Computed values

Q: What does r2SCAN+rVV10 give for cotunnite-type EuCl$_2$?
A: The ω$_{max}$ is 245 cm⁻¹, the ω$_{LO}$,max at Γ is 245 cm⁻¹, the centroid of the phonon DOS is 136 cm⁻¹, the Debye temperature from the mean phonon frequency is 261 K, the max. phononic bandgap width is 0 cm⁻¹ and the zero-point energy is 25.3 meV atom⁻¹.

Q: What does DFT-r2SCAN give for Ti$_2$GeSi$_3$ (Pmmn)?
A: The ω$_{max}$ is 417 cm⁻¹, the centroid of the phonon DOS is 265 cm⁻¹, the Debye temperature from the mean phonon frequency is 507 K, the max. phononic bandgap width is 0 cm⁻¹, the zero-point energy is 49.2 meV atom⁻¹ and the mass-specific isochoric heat capacity at 298 K is 0.514 J g⁻¹ K⁻¹.

Q: What does r2SCAN+rVV10 give for K$_2$PdBrCl$_3$ (Amm2)?
A: The ω$_{max}$ is 335 cm⁻¹, the ω$_{LO}$,max at Γ is 335 cm⁻¹, the centroid of the phonon DOS is 143 cm⁻¹, the Debye temperature from the mean phonon frequency is 274 K, the max. phononic bandgap width is 60 cm⁻¹ and the zero-point energy is 26.6 meV atom⁻¹.

Task: estimate the r2SCAN+rVV10 result for ZrTe3 (P21/m).
Answer: ω$_{max}$ 219 cm⁻¹, centroid of the phonon DOS 117 cm⁻¹, Debye temperature from the mean phonon frequency 224 K, max. phononic bandgap width 0 cm⁻¹, zero-point energy 21.8 meV atom⁻¹ and mass-specific isochoric heat capacity at 298 K 0.204 J g⁻¹ K⁻¹

Task: estimate the DFT-r2SCAN result for NbO2 (P-1) (remark: may be too low, without LO-TO splitting).
Answer: ω$_{max}$ 720 cm⁻¹

Q: What does DFT-r2SCAN give for Ca$_4$(CN$_2$)N$_2$ (Pnma)?
A: The ω$_{max}$ is 2088 cm⁻¹, the ω$_{LO}$,max at Γ is 2088 cm⁻¹, the centroid of the phonon DOS is 389 cm⁻¹, the Debye temperature from the mean phonon frequency is 746 K, the max. phononic bandgap width is 719 cm⁻¹ and the zero-point energy is 72.3 meV atom⁻¹.

Q: What does r2SCAN+rVV10 give for Ba$_2$N$_2$I (C2/c)?
A: The ω$_{max}$ is 1265 cm⁻¹, the centroid of the phonon DOS is 238 cm⁻¹, the Debye temperature from the mean phonon frequency is 457 K, the max. phononic bandgap width is 715 cm⁻¹, the zero-point energy is 44.3 meV atom⁻¹ and the mass-specific isochoric heat capacity at 298 K is 0.252 J g⁻¹ K⁻¹.

Q: What does DFT-r2SCAN give for BaLa$_2$Sc$_2$O$_7$ (P4$_2$/mnm)?
A: The ω$_{max}$ is 706 cm⁻¹, the centroid of the phonon DOS is 289 cm⁻¹, the Debye temperature from the mean phonon frequency is 555 K, the max. phononic bandgap width is 76 cm⁻¹, the zero-point energy is 53.8 meV atom⁻¹ and the mass-specific isochoric heat capacity at 298 K is 0.403 J g⁻¹ K⁻¹.

Task: estimate the r2SCAN+rVV10 result for K$_2$CuNbSe$_4$ (Fddd).
Answer: ω$_{max}$ 342 cm⁻¹, ω$_{LO}$,max at Γ 342 cm⁻¹, centroid of the phonon DOS 136 cm⁻¹, Debye temperature from the mean phonon frequency 261 K, max. phononic bandgap width 70 cm⁻¹ and zero-point energy 25.3 meV atom⁻¹

Task: estimate the r2SCAN+U result for CaFeTeO$_6$ (P-31c) (remark: Force constants that were fitted to randomly displaced supercells do give a clearly imaginary mode, which these waves may have missed).
Answer: ω$_{max}$ 735 cm⁻¹, ω$_{LO}$,max at Γ 735 cm⁻¹, centroid of the phonon DOS 380 cm⁻¹, Debye temperature from the mean phonon frequency 728 K, max. phononic bandgap width 24 cm⁻¹ and zero-point energy 70.6 meV atom⁻¹

Q: What does DFT-r2SCAN give for Ba$_5$Ru$_2$O$_9$(O$_2$) (C2/c)?
A: The ω$_{max}$ is 872 cm⁻¹, the centroid of the phonon DOS is 280 cm⁻¹, the Debye temperature from the mean phonon frequency is 537 K, the max. phononic bandgap width is 132 cm⁻¹, the zero-point energy is 52.1 meV atom⁻¹ and the mass-specific isochoric heat capacity at 298 K is 0.350 J g⁻¹ K⁻¹.

Q: What does r2SCAN+U+rVV10 give for NH$_4$FePO$_4$·H$_2$O (Pc)?
A: The ω$_{max}$ is 3576 cm⁻¹ and the ω$_{LO}$,max at Γ is 3576 cm⁻¹.

Task: estimate the DFT-r2SCAN result for YbZn2P2 (P-3m1) (remark: may be too low, without LO-TO splitting).
Answer: ω$_{max}$ 336 cm⁻¹

Q: What does DFT-r2SCAN give for BaZn (Pm-3m)?
A: The ω$_{max}$ is 100 cm⁻¹, the centroid of the phonon DOS is 69 cm⁻¹, the Debye temperature from the mean phonon frequency is 132 K, the max. phononic bandgap width is 0 cm⁻¹, the zero-point energy is 12.8 meV atom⁻¹ and the mass-specific isochoric heat capacity at 298 K is 0.244 J g⁻¹ K⁻¹.

Q: What does DFT-r2SCAN give for CaAg$_2$GaF$_8$ (P2/m)?
A: The ω$_{max}$ is 534 cm⁻¹, the ω$_{LO}$,max at Γ is 534 cm⁻¹, the centroid of the phonon DOS is 235 cm⁻¹, the Debye temperature from the mean phonon frequency is 452 K, the max. phononic bandgap width is 0 cm⁻¹ and the zero-point energy is 43.8 meV atom⁻¹.

Q: What does r2SCAN+U give for Li$_2$MnBr$_4$ (Cmmm)?
A: The ω$_{max}$ is 314 cm⁻¹, the ω$_{LO}$,max at Γ is 314 cm⁻¹, the centroid of the phonon DOS is 133 cm⁻¹, the Debye temperature from the mean phonon frequency is 254 K, the max. phononic bandgap width is 10 cm⁻¹ and the zero-point energy is 24.6 meV atom⁻¹.

Q: What does r2SCAN+rVV10 give for Tl$_2$HfSe$_3$ (P2$_1$/m)?
A: The ω$_{max}$ is 217 cm⁻¹, the ω$_{LO}$,max at Γ is 217 cm⁻¹, the centroid of the phonon DOS is 100 cm⁻¹, the Debye temperature from the mean phonon frequency is 192 K, the max. phononic bandgap width is 0 cm⁻¹ and the zero-point energy is 18.6 meV atom⁻¹.

Q: What does DFT-r2SCAN give for Cs$_4$K$_2$CuSi$_2$O$_8$ (P4$_2$/mnm)?
A: The ω$_{max}$ is 952 cm⁻¹, the centroid of the phonon DOS is 306 cm⁻¹, the Debye temperature from the mean phonon frequency is 587 K, the max. phononic bandgap width is 209 cm⁻¹, the zero-point energy is 56.9 meV atom⁻¹ and the mass-specific isochoric heat capacity at 298 K is 0.395 J g⁻¹ K⁻¹.

Q: What does DFT-r2SCAN give for Sr$_2$CuRuO$_6$ (C2/m) (remark: may be too low, without LO-TO splitting)?
A: The ω$_{max}$ is 694 cm⁻¹.

Q: What does DFT-r2SCAN give for MoFe$_2$B$_4$ (Immm)?
A: The ω$_{max}$ is 830 cm⁻¹, the centroid of the phonon DOS is 439 cm⁻¹, the Debye temperature from the mean phonon frequency is 842 K, the max. phononic bandgap width is 113 cm⁻¹, the zero-point energy is 81.6 meV atom⁻¹ and the mass-specific isochoric heat capacity at 298 K is 0.479 J g⁻¹ K⁻¹.

Q: What does DFT-r2SCAN give for aragonite-type SrCO$_3$?
A: The ω$_{max}$ is 1568 cm⁻¹, the ω$_{LO}$,max at Γ is 1568 cm⁻¹, the centroid of the phonon DOS is 525 cm⁻¹, the Debye temperature from the mean phonon frequency is 1007 K, the max. phononic bandgap width is 391 cm⁻¹ and the zero-point energy is 97.6 meV atom⁻¹.

Q: What does r2SCAN+rVV10 give for Ag$_2$GeTe$_3$ (Cmc2$_1$)?
A: The ω$_{max}$ is 244 cm⁻¹, the ω$_{LO}$,max at Γ is 240 cm⁻¹, the centroid of the phonon DOS is 108 cm⁻¹, the Debye temperature from the mean phonon frequency is 207 K, the max. phononic bandgap width is 37 cm⁻¹ and the zero-point energy is 20.1 meV atom⁻¹.

Task: estimate the r2SCAN+rVV10 result for Rb$_4$PbBr$_6$ (R-3c).
Answer: ω$_{max}$ 142 cm⁻¹, ω$_{LO}$,max at Γ 142 cm⁻¹, centroid of the phonon DOS 74 cm⁻¹, Debye temperature from the mean phonon frequency 141 K, max. phononic bandgap width 0 cm⁻¹ and zero-point energy 13.7 meV atom⁻¹

Q: What does DFT-r2SCAN give for SrS$_3$ (P-42$_1$m)?
A: The ω$_{max}$ is 471 cm⁻¹, the ω$_{LO}$,max at Γ is 471 cm⁻¹, the centroid of the phonon DOS is 196 cm⁻¹, the Debye temperature from the mean phonon frequency is 377 K, the max. phononic bandgap width is 186 cm⁻¹ and the zero-point energy is 36.5 meV atom⁻¹.